Computed values

tetragonal AgCuPbSiTe4 (I-4); r2SCAN meta-GGA; electron effective mass m*: 0.94 m_e
rhombohedral Mg7S5SeTe (R3m); B3LYP+SOC; calculated energy band gap: 0.94 eV
tetragonal Nb3W2Al intermetallic (P4/mmm), constrained to the V3W2Al lattice; DFT-LDA; calculated energy band gap: 0.00 eV
hexagonal Rb2Ag2SeTe (P-6m2), -1% isotropic strain within the (10-10) plane; ωB97X; cell volume per atom: 32.5 Å3/atom
hexagonal lanthanum palladium telluride (LaPdTe) (P-6m2); PET-OMat-S (machine-learned potential) (remark: without LO-TO splitting); top zone-centre optical mode: 181 1/cm
rhombohedral Hf2Ta3Pt intermetallic (R-3m); HSE06 hybrid DFT; cell volume per atom: 19.2 Å3/atom
tetragonal TiAgAu intermetallic (I4mm); PBEsol+SOC; net spin moment: 0.12 μB/atom
Heusler ZrPd2Al (Fm-3m), +3% isotropic strain within the (001) plane; HSE06 hybrid DFT; calculated energy band gap: 0.00 eV [lab value: unstrained ZrPd2Al (Heusler, Fm-3m): band gap = 0 eV (a metal, no gap)]